* Mg₃P₂(1 1 1) surface in Pn3̄m, #224, 7.0 Å film: DFT (PBE) calculated smallest valence-to-conduction band gap at the same k-point 1.351 eV; vs experiment: bulk Mg3P2 (Ia-3): band gap 1.6 eV (approximate value)
* ZnSe(1 1 0) surface, 12.2 Å film: PET-OMat-S (machine-learned potential) γ_surf 0.3 J/m2; vs experiment: surface energy 0.6 J/m² ((110) face, fracture energy, fracture experiments)